Computed values

Task: estimate the r2SCAN+DMFT at 600 K with a fixed double counting result for NbCoPd4 intermetallic [#38] (double counting: fixed, bands: r2scan, kelvin: 600).
Answer: smaller of the magnetic-ion shares of the valence and conduction band edge states in DMFT, taken as 0 when no gap exists or a wide band sets it 0.00 %

Task: estimate the PBEsol+DMFT at 600 K result for the titanium vanadium nitride Ti7V6N12 [#148] (double counting: following, bands: pbesol, kelvin: 600).
Answer: smaller of the magnetic-ion shares of the valence and conduction band edge states in DMFT, taken as 0 when no gap exists or a wide band sets it 0.00 %